First-principles data

We ran HSE06 on r2SCAN geometries on a Ga atom (bonded to 5 O at 1.82 to 2.15 Å) in amorphous InGaZnO4 cooled from the melt at 270 K/ps (non-defective cell, melt-quench realization 6) (remark: such values missed their lab check; a learned potential made the glass) and found that its C_Q(⁷¹Ga) is -18.1 MHz.